First-principles data

- one Co adatom on 0.25 ML C/Cu(100): DFT-PBEsol (remark: the same calculation in r2SCAN+rVV10 missed its lab check on metal adatoms; the added element's arrangement is assumed) adatom adsorption energy E_ads (gas-phase atom as zero, negative if bound) -4.067 eV
- isolated W adatom on Al(111) under 1.5% biaxial compressive strain: DFT-PBEsol (remark: the same calculation in r2SCAN+rVV10 missed its lab check on metal adatoms; the adatom is metastable, as it's lower once it enters or rearranges the surface) adatom adsorption energy E_ads (gas-phase atom as zero, negative if bound) -4.707 eV
- individual N atom on the (211) surface of W: r2SCAN+rVV10 (remark: not checked against measurements; the program warned about an electronic state; the slab's magnetism may be an artefact) adatom adsorption energy E_ads (gas-phase atom as zero, negative if bound) -6.611 eV
- Ir adatom on single-layer 1T-HfSe₂: DFT-PBEsol (remark: the same calculation in r2SCAN+rVV10 missed its lab check on metal adatoms) adatom adsorption energy E_ads (gas-phase atom as zero, negative if bound) -6.280 eV
- single Na_ad on Si(111) with all top-layer Si atoms singly Cl-terminated: rev-vdW-DF2 (remark: the same calculation in r2SCAN+rVV10 missed its lab check on metal adatoms) adatom adsorption energy E_ads (gas-phase atom as zero, negative if bound) -1.847 eV
- lone sulfur adatom on monolayer MoTe₂: rev-vdW-DF2 (remark: not checked against measurements) adatom adsorption energy E_ads (gas-phase atom as zero, negative if bound) -2.173 eV
- single gallium adatom on a bare AlN(101̄0) surface: DFT-PBEsol (remark: the same calculation in r2SCAN+rVV10 missed its lab check on metal adatoms) adatom adsorption energy E_ads (gas-phase atom as zero, negative if bound) -2.290 eV
- Ti adatom on Ti(0001), 1.5% biaxial tension: r2SCAN+rVV10 (remark: this method missed its lab check on metal adatoms) adatom adsorption energy E_ads (gas-phase atom as zero, negative if bound) -4.088 eV
- individual Pd atom on the (0001) surface of Ru: r2SCAN+rVV10 (remark: this method missed its lab check on metal adatoms) adatom adsorption energy E_ads (gas-phase atom as zero, negative if bound) -4.112 eV
- a single Ta adatom on bare NiSi(010), in the setting Pnma, whose b is the shortest axis: RPBE (remark: the same calculation in r2SCAN+rVV10 missed its lab check on metal adatoms; the adatom is metastable, as it's lower once it enters or rearranges the surface; the thin slab distorts; the surface is metastable, as it has a lower form) adatom adsorption energy E_ads (gas-phase atom as zero, negative if bound) -6.851 eV
- individual F atom on the (0001) surface of Hf: RPBE (remark: not checked against measurements; the program warned about an electronic state; the slab's magnetism may be an artefact) adatom adsorption energy E_ads (gas-phase atom as zero, negative if bound) -6.091 eV
- adsorbed Pt monomer on Au(111) stretched biaxially by 1.5%: r2SCAN+rVV10 (remark: this method missed its lab check on metal adatoms) adatom adsorption energy E_ads (gas-phase atom as zero, negative if bound) -4.334 eV